{"compound": "InSb3S6", "space_group": "P21/m", "method": "HSE06", "calculated band gap [eV]": 1.03}